{"formula": "F on O's site in amorphous In-Ga oxide (In:Ga = 1:1)", "case": "at an O site originally bonded to Ga at 2.02 Å, In at 2.09 Å, In at 2.17 Å, In at 2.33 Å", "xc": "DD-PBE0", "remark": "a learned potential made the glass; not checked against measurements; one site in one model; the ion has left its site, so it's more like an interstitial near a neutral vacancy", "transition level below conduction band (+1/-1) [eV]": 0.19}
{"formula": "ordered In0.125Al0.875N", "sg": "No. 8", "case": "Zr_In, ordered alloy, Zr and In chemical potentials of -3.96 and 0 eV, respectively, referenced to the pure elements", "xc": "r2SCAN with HSE06 band edges", "remark": "not checked against measurements", "formation energy with Fermi level at valence band top (charge +1) [eV]": -1.52, "formation energy with Fermi level in mid gap [eV]": 0.75}
{"formula": "interfacial Mn in the Cu(111)/Ta-TaN(0001) coincidence interface (Ta-terminated TaN, WC structure type)", "case": "area per solute 0.66 nm², supercell with 4:3 surface cells, rotation angle 30°, in-plane strains in TaN of -0.6% and -0.6%", "xc": "DFT (PBEsol)", "remark": "the same calculation in r2SCAN missed its lab check; an idealized interface, with no sites tried inside the TaN; the conductor would break within itself first", "Rice-Wang change in the work of separation per solute atom (negative if embrittling) (solute on the TaN fracture surface) [eV]": 0.40}
{"formula": "In-Ga-Zn oxide (amorphous, 10:1:1 metal atomic ratio)", "case": "O atom (of a hydroxyl; neighbours In at 2.16 Å (which has 6 O), In at 2.16 Å (6 O), Zn at 2.39 Å (5 O); H at 0.985 Å; 0.98 Å from the defect) at interstitial H (charge +1; as a hydroxyl; nearest metals Zn at 2.2 Å, In at 2.5 Å, In at 2.6 Å, In at 2.7 Å and In at 2.9 Å)", "xc": "LAK with a full core hole on r2SCAN geometries", "remark": "such values missed their lab check; a learned potential made the glass", "shift of the onset of the O K-edge absorption (relative to the same atom without the defect) [eV]": 2.49, "shift of the centroid of the O K-edge absorption (relative to the same atom without the defect) [eV]": 1.10}
{"formula": "surface step N2H4* + F* → NH2NH* + HF* on an Ir(111) slab carrying 7.8 preadsorbed F atoms per nm²", "case": "cell cross-section 1.03 nm^2", "xc": "RPBE//rev-vdW-DF2", "remark": "a lower minimum lies just before the saddle", "activation barrier from the separately adsorbed reactants [eV]": 0.55}
{"formula": "IrFCl2⁻ + Cl dissociation channel of electron attachment to an isolated IrFCl3 molecule", "xc": "CCSD(T)//ωB97X-D3(BJ)", "remark": "not checked against measurements", "thermochemical threshold energy at 0 K [eV]": -1.00}
{"formula": "Ru_1 on bare monoclinic HfO2(-111)", "case": "no reaction with the surface", "xc": "rev-vdW-DF2", "remark": "the same calculation in r2SCAN+rVV10 missed its lab check; rests on an intact structure that is metastable against reacting with the surface", "binding energy against the free atom (positive if bound) [eV]": 2.95}
{"formula": "pristine W(110)", "case": "tricarbonyl(cycloheptatriene)molybdenum adsorbed on a full inhibitor layer of aniline (bound by aniline → C6H6N* + ½ H2; 2.0 per nm²), less one molecule per cell,, 1.48 nm² surface unit cell, gas-phase pressure of 10 Pa", "xc": "transition-state theory on r2SCAN+rVV10", "remark": "not checked against measurements; the adsorbed molecule has taken so much charge that it has all but reacted; with estimated vibrations", "log10 of the equilibrium fractional coverage by the intact molecule, ignoring reactions (250 °C)": 0.0}
{"formula": "amorphous SiO2 with 4.1 OH per nm²", "case": "(cyclopentadienyl)tris(dimethylamido)hafnium adsorbed on a full inhibitor layer of trimethoxy(phenyl)silane (bound by SiPh(OMe)3 + H* → SiC8H11O2* + CH4O; 2.1 per nm²), less one molecule per cell,, 1.45 nm² cell", "xc": "HSE06-D3(BJ)//r2SCAN+rVV10", "remark": "not checked against measurements; one patch of a glass that a learned potential made; the reference layer relaxed to a lower form; the slab has a lower form", "molecular adsorption energy (negative if bound) [eV]": -1.21}
{"formula": "gaseous HfF4", "case": "10 Pa in 100 Pa of N2", "xc": "ωB97M-V//PBE0-D3(BJ)", "remark": "not checked against measurements", "log10 of the equilibrium fraction of formula units that are monomers (100 °C)": -1.4, "log10 of the equilibrium fraction of formula units that are monomers (200 °C)": -0.1, "log10 of the equilibrium fraction of formula units that are monomers (300 °C)": 0.0, "log10 of the equilibrium fraction of formula units that are monomers (400 °C)": 0.0}
{"formula": "3R-MoS2", "sg": "No. 160", "case": "Ni_i", "xc": "HSE06 hybrid DFT", "remark": "a lower state may be missing; this method missed its lab check on levels", "emission width at 300 K (electron capture at charge +1) [eV]": 0.23}
{"formula": "Si–N bond cleavage by HF together with H3O⁺ in the silicon nitride cluster model Si(NH2)(OH)2-NH2 in aqueous solution", "case": "associative reaction path, 1 M etchant as a preformed complex, 3 added explicit waters", "xc": "B3LYP-D4/C-PCM", "remark": "this method missed its lab check; ωB97M-V's Si-N barriers are far below those from measured etch rates", "Gibbs energy rise at 25 °C (between the two points that set ωB97M-V's barrier) [kJ/mol]": 39.8}
{"formula": "Si-F bond breaking in Si(OH)3-F (etch species: OH⁻, solvent: water)", "case": "extra explicit waters: 3, etchant: 1 M, mechanism: associative", "xc": "PBE0-D3(BJ)/SMD//B3LYP-D4", "remark": "this method missed its lab check; the change with temperature is unreliable", "log10 of the Eyring rate per bond in s⁻¹ (80 °C, 1 mol/L of etchant)": 5.1}
{"formula": "an O vacancy with added Cl near the interface of amorphous SiO2 on amorphous InGaZnO4", "case": "3.3 Å into the amorphous InGaZnO4 from interface 1", "xc": "HSE06 hybrid DFT", "remark": "one site in one model; includes a wider rearrangement of the stack; a lower structure may be missing; not checked against measurements", "binding energy (positive if bound) relative to a free Cl atom (Fermi level at the VBM of amorphous InGaZnO4) [eV]": -0.65, "binding energy (positive if bound) relative to a free Cl atom (Fermi level at mid-gap of amorphous InGaZnO4) [eV]": 0.67, "binding energy (positive if bound) relative to a free Cl atom (Fermi level at the CBM of amorphous InGaZnO4) [eV]": 1.98}
{"formula": "amorphous form of Ga2O3", "case": "O atom (neighbours Ga at 1.90 Å (which has 5 O), Ga at 2.00 Å (5 O), Ga at 2.09 Å (5 O), Ga at 2.16 Å (4 O); 2.52 Å from the defect) at an O vacancy holding one H (charge 0; as H on metal; the missing O was bonded to 3 Ga; nearest metals Ga at 1.9 Å, Ga at 2.0 Å, Ga at 2.4 Å, Ga at 3.4 Å and Ga at 3.6 Å)", "xc": "r2SCAN meta-GGA", "remark": "not checked against measurements; a learned potential made the glass; it may ionize in a larger cell; this form is never the stable one in HSE06", "isotropic ¹⁷O hyperfine coupling [MHz]": -75.2, "principal ¹⁷O hyperfine value (smallest in size) [MHz]": -67.2, "principal ¹⁷O hyperfine value (middle in size) [MHz]": -67.4, "principal ¹⁷O hyperfine value (largest in size) [MHz]": -91.0}
{"formula": "O at the Cu(111)/TiN(111) coincidence interface with Ti-terminated TiN", "case": "area per solute 0.66 nm², supercell with 4:3 surface cells, rotation angle 30°, in-plane strains in TiN of -2.4% and -2.4%", "xc": "r2SCAN meta-GGA", "remark": "this method missed its lab check; an idealized interface, with no sites tried inside the TiN; the conductor would break within itself first", "Rice-Wang change in the work of separation per solute atom (negative if embrittling) (solute on the TiN fracture surface) [eV]": -2.53, "change in the work of separation per area (solute on the TiN fracture surface) [J/m²]": -0.61}
{"formula": "fluorinated rutile TiO2(110) surface (5.2 terminal F/nm², 5.2 bridging F/nm²)", "case": "surface Ti atom (bonded to F and 5 O; 1.8 Å below the surface's top heavy atom; one of 6 alike)", "xc": "r2SCAN ΔSCF on r2SCAN+rVV10 geometries", "remark": "its lab check passed, but had no case like this; one of several forms of this termination; the surface is metastable, as it has a lower form; less sure for a transition metal in a compound", "core-level Ti 2p3/2 binding-energy shift (relative to the substrate's own line) [eV]": 0.32, "initial-state part of the Ti 2p3/2 shift (relative to the substrate's own line) [eV]": -0.05, "final-state (screening) part of the Ti 2p3/2 shift (relative to the substrate's own line) [eV]": 0.37}
{"formula": "amorphous Ga-Zn oxide (Ga:Zn = 2:1)", "case": "O atom (bonded to 3 Ga; 2.52 Å from the defect) at interstitial H (charge +1; as a hydroxyl; nearest metals Ga at 2.2 Å, Ga at 2.3 Å, Ga at 2.6 Å, Ga at 2.8 Å and Ga at 3.4 Å)", "xc": "r2SCAN meta-GGA", "remark": "not checked against measurements; a learned potential made the glass; without the cell's charged background, about 0.2 eV higher per unit of positive charge; with the core hole its sign may differ", "initial-state O 1s binding-energy shift (relative to its element's mean in the defect-free film) [eV]": -0.11, "initial-state O 1s binding-energy shift (relative to the same atom without the defect) [eV]": -0.19}
{"formula": "a free-standing (10-11) film of 2 cation layers cut from hexagonal (P-3m1) La2O3", "case": "indexed on a 3.9 × 3.9 × 6.1 Å cell, bare", "xc": "r2SCAN+rVV10", "remark": "not checked against measurements; the film left that phase as it relaxed, and what it became depends on the search", "excess energy per surface area (mean of both faces, relative to the crystal) [J/m²]": 0.892, "energy relative to the bulk hexagonal (P-3m1) phase [meV per cation]": 761.8, "magnitude of the difference between its faces' vacuum levels [eV]": 0.00}
{"formula": "Zr5Rh2In4", "sg": "Pbam", "case": "r2SCAN structure, axes c < a < b", "xc": "PBEsol + Boltzmann transport with a constant mean free path", "remark": "the same calculation in r2SCAN missed its lab check; so anisotropic that a polycrystal's value can lie far from the mean", "ordinary weak-field Hall coefficient at 295 K (negative if electron-like) (field along a) [×10⁻¹⁰ m³/C]": -12.6, "ordinary weak-field Hall coefficient at 295 K (negative if electron-like) (field along b) [×10⁻¹⁰ m³/C]": -7.19, "ordinary weak-field Hall coefficient at 295 K (negative if electron-like) (field along c) [×10⁻¹⁰ m³/C]": -47.5, "ordinary weak-field Hall coefficient at 295 K (negative if electron-like) (averaged over directions) [×10⁻¹⁰ m³/C]": -22.4}
{"formula": "C", "sg": "Fd-3m", "case": "Mo on C's site, neutral, 2 unpaired electrons", "xc": "r2SCAN + T-matrix and Boltzmann transport", "remark": "this method missed its lab check; leaves out scattering by the defect's spin or reorientation", "threshold defect concentration (lowering the lattice thermal conductivity at 300 K by 10%) [cm⁻³]": 1.3e+18, "threshold defect concentration (lowering the lattice thermal conductivity at 300 K by 50%) [cm⁻³]": 1.8e+19}
{"formula": "Fe single atom on suspended monolayer h-BN containing a four-atom vacancy cluster (N + 3 nearest neighbours)", "xc": "r2SCAN+rVV10", "remark": "not checked against measurements; leaving the opening costs more", "barrier to pass through the sheet from where it lands [eV]": 0.06}
{"formula": "Cl-transfer step from adsorbed RuCl2(CO)2 to the Ru(0001) surface, RuCl2(CO)2* → RuCl(CO)2* + Cl*", "xc": "optB88-vdW//rev-vdW-DF2", "remark": "the same calculation in rev-vdW-DF2 missed its lab check", "activation barrier from the adsorbed reactant [eV]": 0.12}
{"formula": "amorphous In-Zn oxide (In:Zn = 1:5)", "case": "Zn atom (bonded to 4 O; 2.89 Å from the defect) at interstitial H (charge +1; as a hydroxyl; nearest metals Zn at 2.3 Å, Zn at 2.4 Å, Zn at 2.4 Å, Zn at 2.5 Å and Zn at 2.9 Å)", "xc": "r2SCAN meta-GGA", "remark": "such values missed their lab check; a learned potential made the glass; includes a lasting rearrangement of the glass", "quadrupole coupling C_Q of ⁶⁷Zn [MHz]": -14.6, "field-gradient asymmetry η": 0.53}
{"formula": "one W atom on free-standing monolayer 1H-WS2 with O in place of one S of the upper face", "xc": "r2SCAN+rVV10", "remark": "this method missed its lab check", "energy relative to the free atom (at the transition state for passing through) [eV]": 0.49, "energy relative to bulk W (at the transition state for passing through) [eV]": 8.84, "energy relative to an adatom on the pristine sheet (at the transition state for passing through) [eV]": 1.91}
{"formula": "an isolated pair of neutral Y and Te atoms", "case": "lowest electronic state found, relative to the separate atoms", "xc": "scalar-relativistic LDA", "remark": "not checked against measurements", "interaction energy (0.35 Å apart) [eV]": 8040.1, "interaction energy (0.4 Å apart) [eV]": 5520.1, "interaction energy (0.45 Å apart) [eV]": 3932.5, "interaction energy (0.5 Å apart) [eV]": 2909.4, "interaction energy (0.6 Å apart) [eV]": 1687.6, "interaction energy (0.7 Å apart) [eV]": 1001.0}
{"formula": "H-covered Si(001)-2×1, strained by −3.0% in its plane", "case": "reaction H* + H* → H2(g) (recombinative desorption) with one atom from each of two neighbouring top atoms that aren't dimerised (SiH-H and SiH-H), periodic surface cell, 2.22 nm²", "xc": "transition-state theory on ωB97M-V//r2SCAN+rVV10 with a CCSD(T) cluster correction", "remark": "r2SCAN+rVV10 missed its lab check on barriers; a lower path may exist", "log10 of the rate constant of crossing the barrier in s⁻¹ (400 °C)": -8.2, "log10 of the rate constant of crossing the barrier in s⁻¹ (600 °C)": -3.2, "log10 of the rate constant of crossing the barrier in s⁻¹ (800 °C)": -0.1, "log10 of the rate constant of crossing the barrier in s⁻¹ (1000 °C)": 2.1}
{"formula": "a-In-Ga-Zn-O (In:Ga:Zn = 2:3:1) containing an H_i defect", "case": "sample #8 (174 atoms), Fermi level at the CBM, relative to ½H2", "xc": "DD-PBE0", "remark": "a learned potential made the glass; not checked against measurements", "formation energy at the most stable site (charge +1) [eV]": -0.56, "formation energy at the most stable site (charge -1, counting only the hydride at -1) [eV]": 0.11, "formation energy at the most stable site (charge -1, as a hydroxyl beside two trapped electrons) [eV]": -0.49}
{"formula": "InGaZnO4", "sg": "No. 10", "case": "Al_Zn–O_i center, row-ordered Ga/Zn, q = 0, S = 1/2, approximately C1 symmetry", "xc": "DD-PBE0 on HSE06 geometries", "remark": "this charge is never the stable one", "net spin on all the Al atoms [electrons]": -0.01, "net spin on all the Ga atoms [electrons]": 0.00, "net spin on all the In atoms [electrons]": 0.00, "net spin on all the O atoms [electrons]": 1.00, "net spin on all the Zn atoms [electrons]": 0.01}
{"formula": "C54 TiSi2", "case": "Ni_Ti", "xc": "DFT (PBEsol)", "remark": "not checked against measurements", "relaxation volume [Å³]": -5.1, "slope of the formation energy with tensile biaxial strain in the (001) plane [meV/%]": 92, "slope of the formation energy with tensile strain under uniaxial stress along [100] [meV/%]": 59}
{"formula": "MgO", "sg": "Fm-3m", "case": "N on O's site next to a vacancy of Mg, in its lowest form at each charge", "xc": "r2SCAN meta-GGA", "remark": "not checked against measurements", "transition level above valence band (-1/-2) [eV]": 1.55, "pressure coefficient of the transition level's height above the valence band (-1/-2) [meV/GPa]": 15, "pressure coefficient of the transition level's depth below the conduction band (-1/-2) [meV/GPa]": 46}
{"formula": "aqueous-phase Ge–Ge cleavage reaction of Ge(GeH3)(OH)2-GeH3 (a cluster model for Ge) with F⁻", "case": "direct mechanism with no adduct intermediate, 3 additional explicit waters, etchant concentration 1 mol/L", "xc": "LC-ωPBE-D3(BJ)/SMD//B3LYP-D4", "remark": "this method missed its lab check", "Gibbs energy of the reactant complex relative to the separated reactants (25 °C) [kJ/mol]": 32.2, "Gibbs energy of the first transition state relative to the separated reactants (Ge-F forms and Ge-Ge breaks, 25 °C) [kJ/mol]": 130.2, "Gibbs energy of the intermediate relative to the separated reactants (with the bond broken and a new group on the center, 25 °C) [kJ/mol]": 117.6, "Gibbs energy of the second transition state relative to the separated reactants (H transfer, 25 °C) [kJ/mol]": 131.3, "Gibbs energy of the product complex relative to the separated reactants (25 °C) [kJ/mol]": 46.2}